[r²SCAN] monoclinic Nb2V2C3 in C2/m, single hafnium impurity atom: dissolution energy of hafnium = -1.02 eV, solution energy of Hf at the solubility limit = 0.09 eV, change in supercell volume due to one Hf atom = 1.9 Å³